{"compound": "wurtzite GaN", "space_group": "P63mc", "system": "interstitial Ir, charge +2, spin 1/2, about Cs symmetry, nucleus: Ga with 4 N at 1.89 to 2.12 Å and 1 Ir at 2.54 Å, 2.54 Å from the atom with the most spin", "method": "DD-PBE0 on HSE06 geometries", "remark": "this charge is never the stable one", "quadrupole coupling eQVzz/h of ⁶⁹Ga [MHz]": 53.5, "net spin on the atom (in its Voronoi cell) [electrons]": 0.003}